Simulation summary

We ran r²SCAN on a neutral Cr vacancy in HfCr2 (space group Fd-3m) (24-atom cell, Hf-rich) and found that its formation energy is 3.85 eV.